Simulation summary

r2SCAN+rVV10 gives the band of the O-H stretch of OH bonded to Mo (one mode per cell) at the reacting site after the step O-MoO2Cl* + H2O → O-MoO2(OH)* + HCl (earlier: MoO2Cl2 binds at O-H and loses Cl as HCl) on hydroxylated monoclinic HfO2(-111), with 2.3 terminal OH and 2.3 bridging OH per nm² (1.3 nm² cell) (remark: not checked against measurements; the product may have lower forms) an infrared intensity per cell for polarization perpendicular to the surface of 120 km/mol. PBEsol predicts that the band of the O-H stretch of weakly hydrogen-bonded OH bonded to Si (the lower in wavenumber of 2 such; one mode per cell) at the reacting site after the step O-MoOCl3* + H2O → O-MoOCl2(OH)* + HCl (earlier: MoOCl4 binds at O-H and loses Cl as HCl) on hydroxylated α-cristobalite SiO2(101) (single silanols, 4.9 OH/nm²) (cell area 1.6 nm²) (remark: not checked against measurements; the product may have lower forms) has an infrared intensity per cell for polarization perpendicular to the surface of 210 km/mol. r2SCAN+rVV10 predicts that the band of the umbrella of SiH3 bonded to Si (mixed with the umbrella of SiH3 bonded to Ge; one mode per cell) at the reacting site after the step Si2H6(g) → SiH3* + SiH3* (at two bonded surface atoms (bare Si and bare Ge)) on (110)-oriented silicon with hydrogen surface termination outside the reaction site (cell area 1.3 nm²) (remark: not checked against measurements; the product may have lower forms) has an infrared intensity per cell for polarization perpendicular to the surface of 160 km/mol. PBEsol gives the band of the Si-C stretch of CH3 bonded to Si (mixed with the symmetric Si-N stretch of NH bonded to two Si; one mode per cell) at the reacting site after the step N-H* + SiMe3Cl → N-SiMe3* + HCl on (0001) face of beta-Si3N4 carrying 6.0 NH2 sites and 6.0 NH sites per nm² (cell area 1.5 nm²) (remark: not checked against measurements; the product may have lower forms; less sure, as it couples to atoms that were held) an infrared intensity per cell for polarization perpendicular to the surface of 0.1 km/mol. PBEsol gives the band of the rock of CH3 bonded to N (mixed with the rock of CH3 bonded to C; the higher in wavenumber of 2 such; 3 modes per cell) at the reacting site after the step Si-H* + Hf(NEtMe)4 → Si-Hf(NEtMe)3* + HNEtMe on dimerized 2×1 (100) surface of Si0.5Ge0.5 with one hydrogen atom chemisorbed on each dimer atom (cell area 1.2 nm²) (remark: not checked against measurements; one random arrangement of the alloy; the product may have lower forms) an infrared intensity per cell for polarization perpendicular to the surface of 21 km/mol. PBEsol gives the band of the in-plane vibration of H bonded to three Ir (the highest in wavenumber of 3 such; 2 modes per cell) at the reacting site after the step SiH3* → SiH2* + H* (earlier: SiH4 dissociates at its bond to H) on pristine Ir(111) slab (cell area 1.0 nm²) (remark: not checked against measurements; one H had left the Si atom beforehand, which the equation doesn't show; the product may have lower forms) an infrared intensity per cell for polarization perpendicular to the surface of 1.9 km/mol. PBEsol gives the band of the C-H stretch of CH3 bonded to N (the higher in wavenumber of 2 such; one mode per cell) at the reacting site after the step SiMe3(NMe2) → SiMe3* + NMe2* on O/Ru(0001) at θ = 1/4 ML, hcp hollow sites, (2×2) (cell area 1.0 nm²) (remark: not checked against measurements; the product may have lower forms) an infrared intensity per cell for polarization perpendicular to the surface of 12 km/mol. rev-vdW-DF2 predicts that the band of the skeletal bend at C bonded to Al and O (mixed with the skeletal bend at Al bonded to 9 Al and C; motion of the slab's own bonds; one mode per cell) at the reacting site after the step Mo(CO)6 → Mo(CO)5* + CO* on bare Al(111) (1.1 nm² cell) (remark: not checked against measurements; the product may have lower forms) has an infrared intensity per cell for polarization perpendicular to the surface of 0.1 km/mol. r2SCAN+rVV10 predicts that the band of the Mo-Cl stretch of Cl bonded to Mo (mixed with the In-O stretch of OH bonded to Ga and In; one mode per cell) at the reacting site before the step O-MoO2Cl* + H2O → O-MoO2(OH)* + HCl (earlier: MoO2Cl2 binds at O-H and loses Cl as HCl) on amorphous InGaZnO4 surface model (OH coverage = 6.9 nm⁻²) (cell area 1.2 nm²) (remark: not checked against measurements; one small patch, and a learned potential made the glass; less sure, as it couples to atoms that were held) has an infrared intensity per cell for polarization perpendicular to the surface of 9.3 km/mol. r2SCAN+rVV10 predicts that the band of the in-plane vibration of H bonded to three Rh (the higher in wavenumber of 2 such; 5 modes per cell) at the reacting site before the step SiH3* → SiH2* + H* (earlier: SiH4 dissociates at its bond to H) on pristine Rh(111) slab (cell area 1.0 nm²) (remark: not checked against measurements; two H had left the Si atom beforehand, which the equation doesn't show) has an infrared intensity per cell for polarization perpendicular to the surface of 1.3 km/mol. r2SCAN+rVV10 predicts that the band of the antisymmetric deformation of CH3 bonded to Si (mixed with the antisymmetric deformation of CH3 bonded to N; 7 modes per cell) at the reacting site after the step SiMe3(NMe2) → SiMe3* + NMe2* on bare monoclinic ZrO2(-111) (1.3 nm² cell) (remark: not checked against measurements; the product may have lower forms) has an infrared intensity per cell for polarization perpendicular to the surface of 6.4 km/mol. PBEsol gives the band of the bend of OH bonded to two Al (the 3rd highest in wavenumber of 4 such; one mode per cell) at the reacting site after the step O-H* + HfCl4 → O-HfCl3* + HCl on amorphous Al2O3 surface model (OH coverage = 7.2 nm⁻²) (cell area 1.1 nm²) (remark: not checked against measurements; one small patch, and a learned potential made the glass; other bonds also changed, which the equation doesn't show; the product may have lower forms; rough, from few k-points) an infrared band strength per cell, summed over the two in-plane axes of 77 km/mol.